According to r2SCAN+rVV10, Nb₃PoCl₇ (#186) has a shortest Nb–Cl bond length of 2.43 Å and a shortest Nb–Po bond length of 2.79 Å. According to r²SCAN, Tl₂TmF₅ (#71) has a shortest Tm–F bond length of 2.12 Å and a shortest Tl–F bond length of 2.69 Å. According to r²SCAN, Ca2Pd5Pt5 (Pmmm) has a smallest platinum–platinum separation d_min of 2.64 Å, a shortest Pd–Pt bond length of 2.66 Å and a shortest Ca–Pd bond length of 3.05 Å. At the r²SCAN level, Mn₃NiRh₁₂ (#123) shows a shortest Ni–Rh bond length of 2.64 Å, a smallest rhodium–rhodium separation d_min of 2.64 Å and a shortest Mn–Rh bond length of 2.67 Å. At the r²SCAN level, MgAu₆Ge₂ (#12) shows a shortest Au–Ge bond length of 2.62 Å, a smallest gold–gold separation d_min of 2.76 Å and a shortest Mg–Au bond length of 2.77 Å. At the r²SCAN level, Zr4C2SbS (P-6m2) shows a shortest Zr–C bond length of 2.33 Å, a shortest Zr–S bond length of 2.70 Å and a shortest Zr–Sb bond length of 3.02 Å. At the r²SCAN level, La2MgPd4Ga3 (P-4m2) shows a shortest Pd–Ga bond length of 2.53 Å, a shortest Mg–Pd bond length of 2.63 Å and a shortest La–Ga bond length of 3.32 Å. According to r²SCAN, MgIr2Sn (P4/mmm) has a shortest Ir–Sn bond length of 2.75 Å and a shortest Mg–Ir bond length of 2.75 Å. According to r2SCAN+rVV10, Rb2IrBr4F2 (I4/mmm) has a shortest Ir–F bond length of 1.94 Å, a shortest Ir–Br bond length of 2.48 Å and a shortest Rb–Br bond length of 3.49 Å. According to r²SCAN, YRuCuSi₂ (#119) has a shortest Cu–Si bond length of 2.38 Å, a shortest Ru–Si bond length of 2.38 Å and a shortest Y–Si bond length of 3.07 Å. According to r²SCAN, LaY₂Ni (#63) has a shortest Y–Ni bond length of 2.81 Å and a shortest La–Ni bond length of 2.86 Å. At the r2SCAN+rVV10 level, TlTbMgBr₆ (#163) shows a shortest Mg–Br bond length of 2.68 Å, a shortest Tb–Br bond length of 2.80 Å and a shortest Tl–Br bond length of 3.26 Å.